Simulation summary

| formula | space group | functional | density [g/cm3] | decomposition energy (negative if stable) [meV per atom] | E<sub>coh</sub> [eV atom⁻¹] |
|---|---|---|---|---|---|
| CuNi<sub>2</sub>TeO<sub>6</sub> | P1 | r2SCAN | 6.45 | 36 | 4.29 |